Computed values

We ran isotropic Eliashberg theory in r²SCAN on Al₂Ni in Fm3̄m and found that its superconducting critical temperature T_c from the isotropic Eliashberg equations is 0.0 K.

When SnZrO₄ in P2/c is calculated with DFT (r2SCAN), the cell volume per atom is 12.2 Å3/atom.

When the (110) Zn₁₁(CN₂)₁₀(OH)F surface in Imm2 is calculated with r²SCAN+rVV10 (remark: may be polar), the specific surface energy is 0.77 J/m^2.

We ran Boltzmann equation in PET-MAD, on a structure that the potential relaxed and DFT didn't on CdAgYBaLi₄Sb₄ in P3m1 (temperature: 300) and found that its fractional contribution of the wave-like channel to κ_ph at T = 300 K from the BTE using a machine-learning potential (MLP) is 18.26 %, its relative contribution of four-phonon processes to the scattering of heat-carrying modes at 300 K, from the Boltzmann transport equation with a machine-learned potential is 12.5 %, its phonon mean-free-path at a normalised accumulated thermal conductivity of 0.5 at 300 K (Peierls–Boltzmann equation, ML interatomic potential) is 16.3 nm, its a-axis lattice thermal conductivity at 300 K (BTE, machine-learned potential) is 1.09 W/(m K), its bb component of the lattice thermal conductivity tensor at 300 K (BTE with MLIP force constants) is 1.09 W/(m K) and its κ_L,c(300 K) from MLIP + phonon BTE is 0.75 W/(m K).